Calculated properties

ordered Mg0.25Cd0.5Zn0.25Se in #82 | strained cells' levels (r2SCAN, without spin-orbit coupling) | deformation potential Ξ of the conduction band: 4.2 eV
defect chalcopyrite HgGa2Te4 in I-4 | strained cells' levels (r2SCAN, without spin-orbit coupling) | deformation potential Ξ of the conduction band: 3.7 eV
zinc-blende BePo in F-43m | strained cells' levels (r2SCAN, without spin-orbit coupling) | deformation potential Ξ of the conduction band: 2.2 eV
ordered CuGa0.5Al0.5Te2 in #82, temperature: 900, bands: hse06, carriers: electrons, doping: 19 | strained cells' levels (r2SCAN, without spin-orbit coupling) | deformation potential Ξ of the conduction band: 4.1 eV
Be4Te3Se in P-43m, temperature: 300, bands: hse06, carriers: electrons, doping: 19 | strained cells' levels (r2SCAN, without spin-orbit coupling) | deformation potential Ξ of the conduction band: 1.9 eV
AlHg2CuTe4 in #82, temperature: 600, bands: hse06, carriers: electrons, doping: 19 | strained cells' levels (r2SCAN, without spin-orbit coupling) | deformation potential Ξ of the conduction band: 6.2 eV
CdCu2GeTe2S2 in #5 | strained cells' levels (r2SCAN, without spin-orbit coupling) | deformation potential Ξ of the conduction band: 5.8 eV
BiAlCdTe in #160, temperature: 900, bands: hse06, carriers: electrons, doping: 19 | strained cells' levels (r2SCAN, without spin-orbit coupling) | deformation potential Ξ of the conduction band: 6.2 eV